Computed values

formula	space group	theory	shear modulus G [GPa]	Young's modulus E [GPa]	expt.
tetragonal PbTiO3	P4mm	r²SCAN+U	43	108	Young's modulus = 81 GPa (298 K)
Sr<sub>2</sub>Pt	I4/mcm	r2SCAN	17	45	-
NaSbSe2	R-3m	r2SCAN	25	62	-
Ga<sub>3</sub>GeSbAs<sub>2</sub>	Imm2	r²SCAN+rVV10	44	107	-